Sr/Ta co-doped orthorhombic Pbcn HfO2 with 3.12% Sr and 6.25% Ta on the cation sites, stress-free, one quasi-random Hf29Ta2SrO64 cell by HSE06 on r2SCAN+rVV10 geometries (remark: not checked against measurements) → energy relative to the polar orthorhombic Pca2_1 phase -9.1 meV per formula unit
O_i near the SiO2/4H-SiC(0001) and (000-1) interfaces (structure model 3), 0.3 Å into the 4H-SiC from interface 1, the Si face, (0001), of 4H-SiC against SiO2, bonded to 2 Si at charge 0, bonded to 2 Si at charge -2, Fermi level at the VBM of 4H-SiC, against O2 molecules by HSE06 (remark: one site in one model; its depth differs with its charge; not checked against measurements) → formation energy of the defect with charge q = -1 2.87 eV, formation energy of the defect with charge q = -2 4.22 eV
a-In–Ga–Zn–O with cation ratio In:Ga:Zn = 4:1:1, O atom (bonded to 4 In; 2.88 Å from the defect) at an O vacancy holding two H (charge +2; as one H on metal and a hydroxyl; the missing O was bonded to 3 In; nearest metals In at 2.1 Å, In at 2.1 Å, In at 2.2 Å, In at 3.0 Å and In at 3.5 Å) by r2SCAN (remark: not checked against measurements; a learned potential made the glass; the structure isn't a minimum in HSE06; without the cell's charged background, about 0.2 eV higher per unit of positive charge; with the core hole its sign may differ) → initial-state O 1s core-level binding energy shift relative to the O average in the defect-free film 0.27 eV, initial-state O 1s core-level shift (CLS) from the same atom's binding energy in the pristine structure 0.21 eV
reaction N2H4* → 2 NH2* on Ru(0001) precovered with 3.1 Me-amd per nm², 1.59 nm² cell, Me-amd: N,N'-dimethylacetamidinate by RPBE//rev-vdW-DF2 (remark: any barrier to entering the layer is left out) → saddle-point energy with respect to the gaseous reactant 1.26 eV
gas-phase dissociation AlCl(NMe2)2 → Al(NMe2)2 + Cl by CCSD(T)//ωB97X-D3(BJ) (remark: not checked against measurements) → ΔE_diss(0 K) 5.24 eV
Pd2Si in P-62m, Sc on Pd's site, the lowest of the inequivalent sites by r2SCAN (remark: not checked against measurements) → solution energy of Sc relative to bulk Sc and bulk Pd -0.84 eV
Pca21-phase Hf0.5Zr0.5O2 with lanthanum on 6.25% of its cation sites, 1.56% of its O sites vacant to compensate and a further 1.56% vacant without compensation, stress-free, one quasi-random Hf15Zr15La2O62 cell by r2SCAN+rVV10 → average length of bonds to La 2.417 Å
adsorbate-free θ-phase TaN(0001) with Ta as the top layer, ordered monolayer of the thiol C18H38S (R-SH → RS* + ½ H2, R = octadecyl), 5.38 molecules per nm², 2 per cell by rev-vdW-DF2 (remark: this kind of calculation missed its lab check; such tilts were far too large) → mean θ_tilt (tail axis to surface normal) 26 °
the gas-phase ligand exchange SiH3N(CH3)2 + In(CH3)3 → SiH2(CH3)(N(CH3)2) + InH(CH3)2 by transition-state theory with Eckart tunneling on PW6B95-D3(BJ)//ωB97X-D3(BJ) (remark: not checked against measurements) → base-10 logarithm of the limiting high-pressure rate constant k_∞ in cm³ molecule⁻¹ s⁻¹ at 100 °C -28.0, base-10 logarithm of the limiting high-pressure rate constant k_∞ in cm³ molecule⁻¹ s⁻¹ at 200 °C -25.6, base-10 logarithm of the limiting high-pressure rate constant k_∞ in cm³ molecule⁻¹ s⁻¹ at 300 °C -23.9, base-10 logarithm of the limiting high-pressure rate constant k_∞ in cm³ molecule⁻¹ s⁻¹ at 400 °C -22.8
a-In–Ga–Zn–O with cation ratio In:Ga:Zn = 1:1:4, O atom (bonded to 4 Zn; 3.45 Å from the defect) at an O vacancy (charge 0; the missing O was bonded to 1 Ga and 2 Zn; nearest metals Ga at 1.5 Å, Zn at 1.7 Å, Zn at 2.2 Å, Zn at 3.1 Å and Zn at 3.2 Å) by LAK on r2SCAN geometries (remark: such values missed their lab check; a learned potential made the glass; the sign means little, as η is near 1) → ¹⁷O quadrupole coupling constant (C_Q) -1.30 MHz
O-covered Mo(110) (0.50 ML, threefold sites, 2×1), C atom (in C8H21N2Si; bonded to N and 3 C; one of 2 alike) of reacted SiH2(NHtBu)2 (split into C8H21N2Si (on O) and H (on Mo)), coverage 0.55 per nm² by PBEsol ΔSCF on r2SCAN+rVV10 geometries (remark: its lab check passed, but had no case like this; other products may be lower) → C 1s BE (vs. E_F, one-point calibration to experiment) 286.40 eV
the reaction CoCp2(g) + CH3OH(g) → Co(s) + 2 CpH(g) + HCHO(g) by ωB97M-V with measured sublimation enthalpies (remark: this method missed its lab check) → heat of reaction at 298 K (ΔH) 0.21 eV
amorphous In-Zn mixed oxide with a molar In-to-Zn ratio of 2:1, In atom (neighbours O at 2.13, 2.15, 2.19 and 2.20 Å; H at 1.74 Å; nearest metal Zn at 3.15 Å; 1.74 Å from the defect) at an O vacancy holding two H (charge 0; as two H on metals; the missing O was bonded to 1 In and 2 Zn; nearest metals Zn at 2.0 Å, In at 2.1 Å, Zn at 2.3 Å, In at 3.4 Å and In at 3.4 Å) by r2SCAN ΔSCF (remark: not checked against measurements; a learned potential made the glass) → In 3d core-level shift (CLS) from the mean In binding energy in the pristine film 0.02 eV
TiSi2 (titanium disilicide) in No. 63, (011) cleavage, C49 structure, axes a < c < b by r2SCAN (remark: this method missed its lab check; leaves out plastic flow and lattice trapping) → Griffith fracture toughness K_Ic (min. over crack front orientations) 0.99 MPa m^0.5, maximum Griffith mode-I fracture toughness over crack-front directions 1.02 MPa m^0.5
COH(ads) → CO(ads) + H(ads) on RuAl(110) with mixed Al/Ru termination by rev-vdW-DF2 → O-H bond length in the transition state (breaking bond) 1.32 Å, magnitude of the imaginary frequency at the transition state in the rigid-slab approximation 1555 cm⁻¹, net charge on the adsorbate at the saddle point (Bader partitioning) -0.53 e, ZPE correction to E_a,fwd -0.19 eV
(0001)-oriented α-Al2O3 with a hydroxylated surface, 15.3 bridge-bonded OH per nm², reaction O-H* + [Cu(iPr-amd)]2 → O-Cu2(iPr-amd)* + HiPr-amd (first ligand exchange; iPr-amd = N,N'-diisopropylacetamidinato), 1.37 nm² cell by transition-state theory on HSE06-D3(BJ)//r2SCAN+rVV10 (remark: r2SCAN+rVV10 missed its lab check on barriers; the products lie above the transition state) → base-10 logarithm of the rate constant (s⁻¹) at 100 °C, with the adsorbed state as the initial state -8.5, base-10 logarithm of the rate constant (s⁻¹) at 200 °C, with the adsorbed state as the initial state -4.0, base-10 logarithm of the rate constant (s⁻¹) at 300 °C, with the adsorbed state as the initial state -1.1, base-10 logarithm of the rate constant (s⁻¹) at 400 °C, with the adsorbed state as the initial state 0.9